Calculated properties

Calculations on the reaction Ru(PhEt)(Et-chd) → Ru(PhEt)* + Et-chd* (Ru(PhEt)(Et-chd) = (1-ethyl-1,4-cyclohexadiene)(ethylbenzene)ruthenium) at a full inhibitor layer of acetylacetone (enol) (bound by Hacac → C5H7O2* + ½ H2; 2.5 per nm²), less one molecule per cell, on Ru(0001) (clean surface) (cell footprint 1.57 nm², gas pressure set to 10 Pa) with transition-state theory on rev-vdW-DF2//r2SCAN+rVV10 (remark: not checked against measurements; a spectator ligand has slipped on or left its metal; from a constrained structure, not a true saddle; the inhibitors move aside, over an unknown barrier; with estimated vibrations) yield a log10 of the site-normalized net reaction rate in s⁻¹ at 150 °C, with competing channels neglected of -20.3, a log10 of the site-normalized net reaction rate in s⁻¹ at 250 °C, with competing channels neglected of -16.5 and a log10 of the site-normalized net reaction rate in s⁻¹ at 350 °C, with competing channels neglected of -13.8.